First-principles data

Compound  Symmetry  Functional  Remark  Heat of formation [eV atom⁻¹]  experimental value
Sn2AgMg  P4/mmm  r²SCAN+rVV10  doubtful: it includes the strain energy of another functional's geometry  0.01  -
Al7AgLa2  P4mm  DFT (PBEsol)  -  -0.40  -
YAlO3  R-3c  HSE06 hybrid DFT  doubtful: it includes the strain energy of another functional's geometry  -3.50  YAlO3 (perovskite, Pnma): formation enthalpy -1813.4 kJ/mol (298 K)
PtTa  Amm2  DFT-LDA  doubtful: it includes the strain energy of another functional's geometry  -0.52  -